Ti4C2PS (No. 187); DFT (r2SCAN); calculated bandgap 0.00 eV